Calculations on a Zn atom (bonded to 5 O; 3.23 Å from the defect) at interstitial H (charge -1; as a hydroxyl; nearest metals Ga at 2.5 Å, Ga at 2.5 Å, Ga at 2.5 Å, Zn at 2.6 Å and Ga at 3.2 Å) in amorphous GaZnO_x (Ga/Zn = 5/1) with LAK on r2SCAN geometries (remark: such values missed their lab check; a learned potential made the glass; metals trap two of the electrons) yield a quadrupole coupling C_Q of ⁶⁷Zn of 22.0 MHz.
With DD-r2SCAN, we obtain for the (S_{O} + V_{O}) complex in beta-Ga₂O₃ (O sites with 3 Ga ligands, mean bond length 1.91 Å, and 4 Ga ligands, mean bond length 2.01 Å, net spin moment 0 μB when the charge is +2 and 1 μB when it is +1, metastable geometry at charge +1) (remark: one charge is never the lowest (negative U); from an extrapolated curve; such values missed their lab check) a relaxation energy (charge +1, from the geometry of charge +2) of 0.92 eV and a Huang Rhys factor (charge +1, from the geometry of charge +2) of 28.
Calculations on the (Cd_{Ga} + Te_{P}) complex in zinc-blende GaP (space group No. 216) (charge 0, atom: Te with 3 Ga at 2.60 Å and 1 Cd at 2.78 Å, part of the defect) with HSE06 ΔSCF on r2SCAN geometries (remark: such values missed their lab check, which had only other elements; one k-point can split like atoms by about 0.3 eV) yield a core-level Te 3d binding-energy shift (relative to Te on P's site at charge +1) of -0.58 eV.
With DFT-HSE06, we obtain for Ga on Ge's site next to a vacancy of Ge in diamond-cubic Ge (space group Fd-3m) (at the measured lattice, charge 0, spin 1/2, about Cs symmetry, nucleus: Ge with 4 Ge at 2.45 to 2.48 Å, 2.48 Å from the atom with the most spin, mean of 2 alike) (remark: sensitive to the k-mesh; rough, as it's sensitive to the k-mesh; the isotropic part lacks core polarization) an isotropic ⁷³Ge hyperfine coupling a of -8.54 MHz and an axial ⁷³Ge hyperfine coupling b (A∥ = a + 2b) of -2.46 MHz.
With r2SCAN ΔSCF on r2SCAN+rVV10 geometries, we obtain for a surface Ag atom (bonded to 9 Ag, and to O of the adsorbate; level with the adsorbate-free surface's top heavy atom; one of 3 alike) beside the adsorbed product of the step H2O → OH* + H* (H2O dissociates at a bond to H) on bare Ag(111) (coverage 0.87 per nm²) (remark: the product may have lower forms) a core-level Ag 3d5/2 binding energy (from the Fermi level, calibrated to one measured line) of 367.91 eV, a core-level Ag 3d5/2 binding-energy shift (relative to the substrate's own line) of -0.40 eV, an initial-state part of the Ag 3d5/2 shift (relative to the substrate's own line) of -0.50 eV and a final-state (screening) part of the Ag 3d5/2 shift (relative to the substrate's own line) of 0.10 eV.
Calculations on the etch step (*C)3Si• + IF5(g) → (*C)3SiF + IF4(g) (the dangling bond taking F from IF5) on 4H-SiC(0001), with one H on each top Si atom (0.98 nm² cell) with r2SCAN+rVV10 (remark: on the hexagonally stacked one of this polytype's two terraces) yield a highest occupied level of the slab (before the step, relative to vacuum) of -5.37 eV, a lowest unoccupied level of the slab (before the step, relative to vacuum) of -3.63 eV, a highest occupied level of the slab (after the step, with any gaseous product gone, relative to vacuum) of -6.31 eV and a lowest unoccupied level of the slab (after the step, with any gaseous product gone, relative to vacuum) of -3.49 eV.
Calculations on the (Ca_{Al} + Hf_{Al}) complex in alpha-Al₂O₃ (global-minimum configuration found for each charge state) with DD-r2SCAN (remark: the supercell may bias an open shell's anisotropy; not checked against measurements) yield a lowest principal value of the elastic dipole (positive if it expands the crystal) (charge -1, Fermi level at the valence band top) of 24.4 eV, a middle principal value of the elastic dipole (positive if it expands the crystal) (charge -1, Fermi level at the valence band top) of 51.7 eV and a highest principal value of the elastic dipole (positive if it expands the crystal) (charge -1, Fermi level at the valence band top) of 51.7 eV.
Calculations on the conversion of adsorbed dicarbonyl(cyclopentadienyl)ethylruthenium to Ru(CH3CH)Cp(CO)2* + H* on Ru(101̄5) precovered by 8.9 CO per nm² (supercell area of 1.69 nm²) with harmonic transition-state theory on rev-vdW-DF2 (remark: this method missed its lab check on clean surfaces' barriers; may be too fast, as any rise to the separated fragments isn't counted) yield a log10 of the forward rate constant in s⁻¹ (200 °C) of 13.0, a log10 of the forward rate constant in s⁻¹ (300 °C) of 13.0 and a log10 of the forward rate constant in s⁻¹ (400 °C) of 12.9.
With optB86b-vdW on r2SCAN geometries, we obtain for Ca migration by the vacancy mechanism in TiSi (space group Pnma) (on Si's site, paired with a vacancy of Si, axes b < c < a) (remark: the same calculation in r2SCAN missed its lab check) an activation energy of diffusion at a fixed vacancy concentration of 1.13 eV.
Calculations on the etch step (*GeCl)(*Si)2SiCl + Cl2(g) → (*Si)2SiCl2 + *GeCl2 (Cl2 breaking the Si-Ge dimer bond) on chlorine-passivated Si₀.₅Ge₀.₅(100)-2×1 surface with a single Cl bonded to every dimer atom (scission of the 2.47 Å bond at the Si center initially coordinated by one Cl (2.05 Å), two Si (2.34, 2.36 Å) and one Ge (2.47 Å), 1.22 nm² cell) with r2SCAN+rVV10 (remark: one random arrangement of the alloy) yield a change in the cell's outward dipole (with the products adsorbed, from the surface before the step) of 0.01 e Å.
Calculations on a surface Hf atom (bonded to 6 O, and to N of the adsorbate; 1.9 Å below the adsorbate-free surface's top heavy atom) beside reacted Hf(NMe2)4 (split into C6H19HfN3 (with H from the slab, on Hf and O) and C2H7N (with H from the slab, with no bond to the surface)) on HfO₂(1̄11) (monoclinic, hydroxylated, 2.3 terminal OH + 2.3 bridging OH + 2.3 H₂O per nm²) (adsorbed at an areal density of 0.76/nm²) with PBEsol ΔSCF on r2SCAN+rVV10 geometries (remark: its lab check passed, but had no case like this; other products may be lower; less sure for a transition metal in a compound) yield a core-level Hf 4f7/2 binding-energy shift (relative to the substrate's own line) of -0.07 eV.
Calculations on a surface Ti atom (bonded to 8 Si, and to Cl and W of the adsorbate; level with the adsorbate-free surface's top heavy atom; one of 2 alike) beside reacted WCl6 (split into Cl3W (on Si and Ti) and 3 × Cl (on Ti)) on clean C54-TiSi₂(001) (adsorbed at an areal density of 0.64/nm²) with RPBE ΔSCF on r2SCAN+rVV10 geometries (remark: its lab check passed, but had no case like this; the thin slab distorts; the surface is metastable, as it has a lower form; its calibration, in a metal, may not carry over; other products may be lower) yield a core-level Ti 2p3/2 binding energy (from the Fermi level, calibrated to one measured line) of 453.97 eV.